DFT results

Calculations on a C atom (in C12H15HfS; bonded to 3 C and Hf; one of 2 alike) of the adsorbed product of the step O-Hf(MeCp)2(OMe)* + H2S → O-Hf(MeCp)2(SH)* + MeOH (earlier: Hf(MeCp)2Me(OMe) binds at O-H and loses Me as CH4) on α-cristobalite SiO2(101) with 4.9 single silanols per nm² (coverage 0.61 per nm²) with PBEsol ΔSCF on r2SCAN+rVV10 geometries (remark: not checked against measurements; the product may have lower forms) yield a core-level C 1s binding-energy shift (relative to C bonded to 3 C and Hf in gaseous Hf(MeCp)2Me(OMe)) of 0.26 eV.
Calculations on a C atom (bonded to 3 H and C; 1.9 Å above the adsorbate-free surface's top heavy atom; one of 7 alike) of intact adsorbed Hf(NEt2)4 on surface-hydroxylated m-HfO$_2$($\bar{1}$11) (2.3 OH_t and 2.3 OH_br per nm²) (coverage 0.57 × 10¹⁴ cm⁻²) with HSE06 ΔSCF on r2SCAN+rVV10 geometries (remark: not checked against measurements; at best metastable, as a reacted form is lower) yield a core-level C 1s binding-energy shift (relative to C bonded to 3 H and C in gaseous Hf(NEt2)4) of -0.78 eV.